HISS predicts that InGa3P2As2 in P3m1 has a calculated band gap E_g of 1.23 eV.
hybrid DFT (HSE06) predicts that CoNiAl2 in #123 has a calculated band gap E_g of 0.00 eV.